First-principles data

According to B3LYP-D4/C-PCM with no outer waters, the aqueous species Cd(C3H4N2)(OH)(H2O)4⁺ (octahedral, singlet, ligand bound by 1 ring N, protonated at ring N; ligand, in any protonation state: imidazole) has a Cd–N(ring) distance of 2.228 Å, a Cd–O_OH distance of 2.137 Å, a distance from Cd to the nearest coordinated water oxygen of 2.478 Å and a largest Cd–O_w bond distance of 2.491 Å.